Calculated properties

formula  space group  case  theory  remark  result
gaseous InMe2(nPr)  -  name: dimethyl(propyl)indium  ωB97M-V//ωB97X-D3(BJ)  -  cation relaxation energy (E_relaxed − E_neutral geometry) -1.03 eV
clean monoclinic HfO₂(001)  -  ordered monolayer of the alcohol C12H26O (R-OH → RO* + H*, R = dodecyl, H* on a surface anion), molecular coverage 3.79 nm⁻², 1 per periodic cell  rev-vdW-DF2  this kind of calculation missed its lab check; such changes were mostly too negative  surface-dipole contribution to the work function change on coating (vacuum-level step, no band bending) -1.54 eV
layered hexagonal AlN alloyed with Sc (8.33% of the cation sublattice), flat layers imposed  -  epitaxially strained to the (0001) plane of the wurtzite phase at +3% biaxial strain, single Al₄₄Sc₄N₄₈ SQS  GGA-PBEsol  not checked against measurements  total energy difference with respect to the wurtzite-phase film 136.8 meV per formula unit
amorphous InGaZnO₄  -  O atom (bonded to 3 In, 1 Ga and 1 Zn; 2.63 Å from the defect) at interstitial H (charge -1; as H on metal; nearest metals Zn at 1.7 Å, In at 1.9 Å, Zn at 2.4 Å, In at 3.1 Å and Ga at 3.5 Å)  r²SCAN  such values missed their lab check; a learned potential made the glass; usually not the lowest form at this charge  ¹⁷O QCC (C_Q) -1.27 MHz; asymmetry parameter of the nuclear quadrupole interaction 0.53
krypton–rubidium neutral-atom pair in isolation  -  lowest-energy electronic solution found, classical scattering integral over the repulsive part of the pair potential, energy as ECM  scalar-relativistic Hartree-Fock  not checked against measurements  cross section for momentum transfer at an energy of 100 eV 5.45 Å²; cross section for momentum transfer at an energy of 300 eV 3.07 Å²; cross section for momentum transfer at an energy of 1000 eV 1.54 Å²; cross section for momentum transfer at an energy of 3000 eV 0.804 Å²
W (wolfram)  Pm3̄n, #223  H interstitial, a further low-energy defect structure, 4 W adjacent to the H atom, which lies 1.75 Å from the closest ideal W site  PBEsol on rescaled r2SCAN geometries  not checked against measurements  ΔE without ZPE vs. the lowest-energy r2SCAN site (H next to 4 W) 0.11 eV
substitutional S on one Al site 5.4 Å below the Al-terminated Al₃Ti(110) surface  -  -  RPBE on rescaled rev-vdW-DF2 geometries  the same calculation in rev-vdW-DF2 missed its lab check on pure metals; not fully relaxed  incorporation energy of S in place of Al (vs. gaseous H₂S less H₂ for S, crystalline Al for the removed atom) 0.74 eV
H_i in a-In-Ga-O (In:Ga = 1:1)  -  model 5 (180 atoms/cell)  HISS  a learned potential made the glass; the activation energy is too high, to judge by measurements; the highest saddle's energy is only estimated  effective long-range hopping barrier with the deepest site as energy zero, charge +1 1.61 eV
clean Ru(0001) single-crystal surface  -  ordered monolayer of the phosphonic acid C4H11O3P (R-PO(OH)2 → RPO3* + H2, R = butyl), molecular coverage 4.54 nm⁻², 2 per periodic cell  rev-vdW-DF2  this kind of calculation missed its lab check; such tilts were far too large  average chain tilt angle with respect to the surface normal 41.5 deg
α-quartz silicon(IV) oxide  -  defect pair of a substitutional Al impurity at the Si site and the H interstitial, charge -1, spin 1/2, about C1 symmetry, nucleus: Si with 4 O at 1.57 to 1.63 Å, 3.52 Å from the atom with the most spin  HSE06  this charge is never the stable one; the isotropic part lacks core polarization  eigenvalue of A(²⁹Si) closest to zero -5.28 MHz; ²⁹Si A-tensor principal component of second-largest magnitude -5.90 MHz; ²⁹Si HF tensor principal value Aii (largest in magnitude) -7.74 MHz
an isolated pair of neutral Ir and Bi atoms  -  lowest electronic state found, relative to the separate atoms  scalar-relativistic r2SCAN  not checked against measurements; lacks spin-orbit coupling, which matters here  V(r = 2 Å) 0.349 eV; V(r = 2.2 Å) -2.146 eV; V(r = 2.4 Å) -2.729 eV
cubic aluminum monophosphide  -  substitutional As impurity at the Al site, defects of charge +2 at 1 × 10²⁰ cm⁻³, no scattering by free electrons or holes  HSE06 (partly with r2SCAN force constants) + T-matrix and Boltzmann transport  the same calculation in r2SCAN missed its lab check on dopants that give free carriers; the defect's scattering is probably a little low  lattice thermal conductivity (T = 300 K, boundary mean free path Λb = 20 nm) 11.3 W/mK; lattice thermal conductivity (T = 300 K, boundary mean free path Λb = 100 nm) 23.7 W/mK; lattice thermal conductivity (T = 300 K, boundary mean free path Λb = 1000 nm) 41.4 W/mK
gaseous InMe2(PH3)  -  name: dimethyl(phosphine)indium  ωB97M-V//ωB97X-D3(BJ)  -  cation relaxation energy (E_relaxed − E_neutral geometry) -0.96 eV; energy change on geometry relaxation after vertical electron attachment to the neutral (anion breaks into loosely associated fragments) -0.53 eV
hydrogen–gallium neutral-atom pair in isolation  -  lowest potential curve found, separated-atom asymptote set to zero  scalar-relativistic CCSD(T)  not checked against measurements  V(r = 0.6 Å) 39.83 eV; V(r = 0.7 Å) 23.78 eV; V(r = 0.8 Å) 13.84 eV; V(r = 0.9 Å) 7.486 eV; V(r = 1 Å) 3.393 eV; V(r = 1.1 Å) 0.770 eV
fluorinated β-Ga2O3(010), with 11.6 F per nm²  -  ligand transfer F* + Si(CH3)4 → CH3* + SiF(CH3)3, which hands CH3 to a top Ga atom (originally bonded to 3 F and 2 O), 1.37 nm² cell  HSE06-D3(BJ)//r2SCAN+rVV10  not checked against measurements; the product has a lower form; the surface is metastable, as it has a lower form  energy change of reaction, separated reactants to products after desorption 0.02 eV; desorption energy of the product molecule 1.58 eV
gas-phase dissociative electron attachment e⁻ + (SiMe2OMe)2O → (CH3)2SiOSi(CH3)2OCH3⁻ + OCH3  -  parent molecule: 1,3-dimethoxytetramethyldisiloxane  PBE0-D3(BJ)//ωB97X-D3(BJ)  not checked against measurements  minimum energy thermochemically required for the reaction at 0 K 3.93 eV